We ran TASK on r2SCAN geometries on Mg-doped 3C-SiC (F-43m) with 6.25% of the Si sites substituted (3.0×10²¹ cm⁻³) (periodic neutral impurities, r2SCAN lattice of the undoped host, spin-orbit coupling neglected) (remark: not checked against measurements; its carriers are neither clearly free nor bound; the valence band edge is ill-defined) and found that its calculated average minority-spin in-gap impurity band energy relative to the VBM is 0.46 eV, its calculated lower edge of the spin-down (minority) in-gap impurity band relative to E$_{V}$ is 0.28 eV, its calculated in-gap IB maximum, E$_{max}$ − E$_{v}$ (minority spin) is 0.69 eV, its occupation of the minority-spin impurity band in the band gap is 5 %, its weight of the minority-spin in-gap impurity states on the Mg site is 5 % and its in-gap IB weight on the NN atoms of Mg (minority spin, ↓) is 46 %.
When bulk InP (F-43m) in which 1.56% of the phosphorus sites are occupied by tin (impurity density 3.1×10²⁰ cm⁻³) (ordered neutral dopants, r2SCAN+rVV10 lattice parameters of the pristine host, spin-orbit coupling neglected) is calculated with r2SCAN meta-GGA (remark: not checked against measurements; its carriers are neither clearly free nor bound; the valence band edge is ill-defined), the calculated average minority-spin in-gap impurity band energy relative to the VBM is 0.19 eV, the calculated lower edge of the spin-down (minority) in-gap impurity band relative to E$_{V}$ is 0.06 eV, the calculated in-gap IB maximum, E$_{max}$ − E$_{v}$ (minority spin) is 0.30 eV, the occupation of the minority-spin impurity band in the band gap is 62 %, the weight of the minority-spin in-gap impurity states on the Sn site is 22 % and the in-gap IB weight on the NN atoms of Sn (minority spin, ↓) is 18 %.